orthorhombic W2MoSi6 [Fmmm] by LDA → DOS within ~0.4 eV of EF 0.124 states/eV per atom